Simulation summary

At the PBEsol ΔSCF on r2SCAN geometries level, the magnesium–beryllium complex (Mg_C–Be_C) in cubic diamond (carbon) (charge -2, atom: Mg with 1 Be at 1.92 Å and 12 C at 1.92 to 2.60 Å, part of the defect) (remark: such values missed their lab check, which had only other elements; one k-point can split like atoms by about 0.3 eV; the frozen core may make Mg's shifts 10 to 20% too large) shows a core-level Mg 2p binding-energy shift (relative to Mg on C's site at charge -2) of 1.20 eV.

According to r2SCAN ΔSCF, the magnesium–fluorine complex (Mg_Ti–F_O) in tetragonal STO in #140 (charge -1, on the O site with 2 Ti at 1.96 Å and 4 Sr at 2.76 Å, atom: Mg with 5 O at 1.99 to 2.02 Å and 1 F at 2.00 Å, part of the defect) (remark: such values missed their lab check, which had only other elements; the frozen core may make Mg's shifts 10 to 20% too large) has a core-level Mg 2p binding-energy shift (relative to Mg on Ti's site at charge -2) of 0.24 eV, an initial-state part of the Mg 2p shift (relative to Mg on Ti's site at charge -2) of 0.19 eV and a final-state (screening) part of the Mg 2p shift (relative to Mg on Ti's site at charge -2) of 0.05 eV.